Calculated properties

crystal, case, theory, remark, Ea relative to separately adsorbed reactants [eV]
adsorbed SiCl + adsorbed H → adsorbed HCl + adsorbed Si over Cu(111), -, optB88-vdW//rev-vdW-DF2, "the same calculation in rev-vdW-DF2 missed its lab check; only an estimate, as no saddle converged", 1.42
NH3* + O* -> NH2* + OH* on Ni (111), -, RPBE//rev-vdW-DF2, a lower minimum lies just before the saddle, 1.07
the reaction Mo(acac)3* + H* → Mo(acac)2* + Hacac* on Mo(110), "Hacac: acetylacetone (enol), acac: acetylacetonate", RPBE//rev-vdW-DF2, "the saddle is only one stage's, and another may be higher; a much lower path may exist; DFT didn't follow the whole path", 2.05
the reaction Ru(dmbd)(CO)3* + O* → Ru(CO)3* + CH3C(CH2)C(CH2)(CH3)O* on Ru(0001), "dmbd: 2,3-dimethylbutadiene", RPBE//rev-vdW-DF2, "a ligand is bound by another atom than usual; only an estimate, as no saddle converged", 2.59
conversion of MoNF2* and H* to MoNF* and HF* on the mixed Mo–N termination of β-Mo2N(001), -, RPBE//rev-vdW-DF2, -, 1.69
reaction Rh(CH2CHCHCH2)(Cp)* + H* → Rh(CH2CHCHCH2)* + CpH* on Rh(211), -, optB88-vdW//rev-vdW-DF2, "the same calculation in rev-vdW-DF2 missed its lab check; the path may rise further; only an estimate, as no saddle converged", 2.08
the reaction Al(CH3CH(CH2)CH3)3F* + RhF5* → Al(CH3CH(CH2)CH3)2F* + Rh(CH3CH(CH2)CH3)F5* on Al/Rh-terminated RhAl(110), -, optB88-vdW//rev-vdW-DF2, "the same calculation in rev-vdW-DF2 missed its lab check; a lower path, on which other bonds change too, may exist; only an estimate, as no saddle converged; a reactant or product has no intact minimum", 2.16
SiCl_ads + H_ads -> HCl_ads + Si_ads on Mo5Si3(110) (Si-terminated), -, r²SCAN+rVV10//rev-vdW-DF2, the same calculation in rev-vdW-DF2 missed its lab check, 2.27
the reaction Al(CH3)3Cl* + Ti(CH3)Cl2* → Ti(CH3)2Cl2* + Al(CH3)2Cl* on Al-terminated γ-TiAl(110), -, RPBE//rev-vdW-DF2, "may include the slab's own magnetism; the saddle is only one stage's, and another may be higher; DFT didn't follow the whole path", 0.46
H2O* + I* -> HI* + OH* on Ir (111), -, r²SCAN+rVV10//rev-vdW-DF2, the same calculation in rev-vdW-DF2 missed its lab check, 2.27
the reaction Si3H8* + Cl* → SiH3SiH2SiH2* + HCl* on Si-terminated hexagonal MoSi2(10-11), -, rev-vdW-DF2, "this method missed its lab check; a lower path, on which other bonds change too, may exist", 1.71
reaction NH3* + Cl* → NH2* + HCl* on the Co/Si-terminated CoSi(100) surface, -, RPBE//rev-vdW-DF2, -, 1.24
reaction step from CH3CH2OH* and N(CH3)2* to HN(CH3)2* and CH3CH2O* on the W(110) facet, -, rev-vdW-DF2, this method missed its lab check, 0.46
surface reaction TaF5_ads + Al_ads → TaF4_ads + AlF_ads on Al-terminated Al3Ta(110), -, RPBE//rev-vdW-DF2, -, 0.54
CH3NC* + O* -> CH2NC* + OH* on Co (0001), -, optB88-vdW//rev-vdW-DF2, the same calculation in rev-vdW-DF2 missed its lab check, 1.23
surface reaction Ta(CH3O)2* + H* → Ta(CH3O)* + CH3OH* on the Si-terminated TaSi2(10-12) surface, -, rev-vdW-DF2, "this method missed its lab check; a lower path, on which other bonds change too, may exist", 1.72